At the SevenNet-l3i5+D3(BJ) (machine-learned potential) level, MoWSe₄ (P-6m2) (+1% isotropic strain within the (0001) plane) shows a total energy per atom referenced to zero strain of 2.594 meV/atom and a half-trace of the in-plane stress tensor (compression negative) of 2.042 GPa. According to SevenNet-0 (machine-learned potential), YLu₂N₃ (Immm) has a Voigt–Reuss–Hill shear modulus of 102.9 GPa and a VRH Young's modulus of 253.4 GPa. According to r²SCAN, MgS₂ (R-3m) (R-3m before relaxation) (remark: without LO-TO splitting) has a highest phonon wavenumber at q = 0 (without LO–TO splitting) of 522 cm^-1. At the GGA-PBEsol level, W₂TeO₉ (P4/mmm) (+1% isotropic strain within the (001) plane) shows an electronic DOS in a window of about ±0.4 eV centered on the Fermi energy of 0.235 states/eV per atom, a total energy per atom referenced to zero strain of 4.830 meV/atom and a half-trace of the in-plane stress tensor (compression negative) of 5.734 GPa. At the GGA-PBEsol level, zirconium titanate (Pc) ([100] axis strained uniaxially by +1.5%) (remark: doubtful) shows an orientationally averaged effective hole mass (harmonic average) of 2.700 m_e. At the PBE+D3(BJ) level, Mo₂SSe₃ (P-3m1) shows an orientationally averaged effective hole mass (harmonic average) of 0.934 m_e. According to GGA-PBE, Hf₂LaKO₆ (Amm2) (initial space group Amm2) (remark: doubtful) has an electron effective mass of 0.78 m_e. At the GGA-PBEsol level, Bi₂Ni₂TiMg (R3m) (-1% isotropic strain within the (0001) plane) shows a volume per atom of 18.5 Å3/atom.